First-principles data

formula & space group & case & theory & computed band gap [eV] & expt. \\
\hline
cubic mercury chromium sulfide & Fd$\bar{3}$m & - & hybrid DFT (HSE06) & 0.99 & optical gap = 1.4 eV (spinel, 298 K) \\
Pb3Ge13 & P3m1 & at 2 GPa & DFT (PBE) & 0.00 & - \\
In3GaAl2N6 & P3m1 & -1.2% biaxial strain in the (11-20) plane & DFT (PBEsol) & 0.60 & - \\
CoPt2Si6 & I4/mmm & on the lattice of CoNi2Si6 & PW91 & 0.00 & - \\